Calculated properties

We ran r2SCAN ΔSCF on r2SCAN+rVV10 geometries on a surface O atom (bonded to Si, and to Si of the adsorbate; 0.3 Å below the adsorbate-free surface's top heavy atom) beside the adsorbed product of the step O-H* + SiH2(NHtBu)2 → O-SiH2(NHtBu)* + tBuNH2 on hydroxylated α-cristobalite SiO₂(101) (single silanols, 4.9 OH/nm²) (at a coverage of 0.61/nm²) (remark: its lab check passed, but had no case like this; the product may have lower forms) and found that its O 1s core ionization energy (relative to the vacuum level of the surface with no adsorbate, calibrated using one experimental peak) is 537.91 eV, its XPS chemical shift of O 1s from the substrate component is -0.06 eV, its ΔBE_initial(O 1s) vs. substrate peak is -0.04 eV and its relaxation contribution to the O 1s chemical shift with respect to the substrate peak is -0.02 eV.
When an O atom (bonded to 2 In and 2 Ga; 2.43 Å from the defect) at interstitial H (charge +1; as a hydroxyl; nearest metals Zn at 2.2 Å, Ga at 2.3 Å, In at 2.4 Å, In at 2.6 Å and Zn at 2.7 Å) in am-InGaZnO₄ is calculated with LAK on r2SCAN geometries (remark: such values missed their lab check; a learned potential made the glass), the ¹⁷O quadrupolar coupling constant C_Q is 2.53 MHz.